PBEsol run on moly disilicide (space group I4/mmm, no. 139), nitrogen atoms inserted at random interstitial positions, 5.8 per 100 lattice sites finished: rms displacement u_rms of atoms from their lattice sites = 0.13 Å, largest principal strain against the perfect crystal at equal volume (in any cell, uncertain by up to 2 points) = 1.6 %, average number of Si neighbors per interstitial atom = 2.5, average number of Mo neighbors per interstitial atom = 1.9
PBEsol run on WC (space group P-6m2), randomly placed O atoms on C sites, 2.9 per 100 lattice sites, or 6% of the C sites finished: rms displacement u_rms of atoms from their lattice sites = 0.01 Å, largest principal strain against the perfect crystal at equal volume (in any cell, uncertain by up to 2 points) = 0.1 %
PBEsol run on hafnium mononitride (space group Fm-3m, no. 225), H randomly substituted for N, 5.8 per 100 lattice sites, or 12% of the N sites finished: rms displacement u_rms of atoms from their lattice sites = 0.03 Å, largest principal strain against the perfect crystal at equal volume (in any cell, uncertain by up to 2 points) = 0.2 %
PBEsol run on TiSi2 (space group Fddd), randomly placed Ti atoms on Si sites, 2.9 per 100 lattice sites, or 4% of the Si sites finished: rms displacement u_rms of atoms from their lattice sites = 0.06 Å, largest principal strain against the perfect crystal at equal volume (in any cell, uncertain by up to 2 points) = 0.5 %